DFT results

trigonal PtCuSn2 in P-3m1 by DFT-PBE -> D(E) averaged from about 0.2 eV below to about 0.2 eV above EF 0.349 states/eV per atom, mean carrier speed at the Fermi energy 9.758 10⁵ m/s
orthorhombic ordered LuAl0.5Ga0.5B4 in Amm2 by DFT-PBEsol -> vt (polycrystal) 4.144 km/s, Debye temperature from elastic constants 637.7 K
rhombohedral ordered Ge0.6Si0.4 in R-3m, neutral germanium on the silicon site (Ge_Si) (next to 4 Ge), 30-atom cell by HSE06@PBE (remark: doubtful) -> calculated widest band gap in the vicinity of the Fermi level 0.992 eV, calculated energy separation between the highest filled and lowest empty states 0.992 eV [experimental value: Ge0.6Si0.4 (alloy, amorphous): optical gap 1.41 eV (film, hydrogenated alloy)]
cubic TaTi in Pm-3m by DFT-r2SCAN (remark: doubtful: it includes the strain energy of another functional's geometry) -> ΔE_mix vs. Im-3m Ta and Im-3m Ti 63.35 meV atom⁻¹
TiRe in Cmmm, (010) surface, 9.1 Å film by DFT-PBE -> D(E) averaged from about 0.2 eV below to about 0.2 eV above EF 1.228 states/eV per atom
LiPt7 in Fm-3m, Cu substituting for Pt (next to 2 Li and 10 Pt), 1 in 28 by PET-OMat-S (machine-learned potential) -> substitution energy E_sub -0.03 eV
triclinic ordered Si0.5Ge0.5 in P1 by GFN1-xTB (tight binding) -> ΔE_mix vs. R-3 Ge and R-3 Si -71.56 meV atom⁻¹
romarchite (tin monoxide), two-dimensional crystal, 2 layers by DFT-PBEsol -> IP 4.59 eV [experimental value: SnO (P4/nmm): ionisation energy 4.65 eV (film, p-type, measured in air, photoelectron spectroscopy in air)]
tetragonal Ge5C in I-4m2, indium dopant on a carbon site (In_C), 1 in 5 by DFT-PBEsol -> substitution energy E_sub -2.89 eV
monoclinic La2NiSnO6 in P21/c by DFT-PBE -> Debye temperature from elastic constants 402.9 K
trigonal ordered Cd0.25Zn0.75Te in P3m1, neutral zinc vacancy (V_Zn) (site 2 of 3), 32-atom cell, from the pure elements by PBEsol+D3(BJ) -> energy of formation 1.82 eV
CdS, (11-20) film, about 8 Å thick, with Se for the outermost S by DFT (LDA) -> IP 6.17 eV